Computed values

## P6₃/mmc BaNiO₃(101̄0) on top of R3̄m Sr₃P₂O₈(0001)
r²SCAN+rVV10 results
separation work: 0.83 J m⁻²
shortest film–substrate distance: 2.65 angstrom
interface dipole potential: -0.45 eV

## interface between Au(111) and antifluorite-type Na₂O(110)
r²SCAN+rVV10 results
remark: this method failed a lab check: a work of adhesion's change between two substrates
ideal work of separation (W_sep): 1.05 J m⁻²
work of adhesion (limited to the metal's work of cohesion): 1.05 J m⁻²
wetting angle: 98 degrees

## Pm-3m MgAg(100) on I23 Bi12SiO20(100)
r²SCAN+rVV10 results
remark: this method failed a lab check: work of separation
separation work: 2.07 J m⁻²

## I-42d ZnCN2(110) on P21/c LaVO4(011)
r²SCAN+rVV10 results
separation work: 0.57 J m⁻²
shortest film–substrate distance: 1.98 angstrom
interface dipole potential: 0.31 eV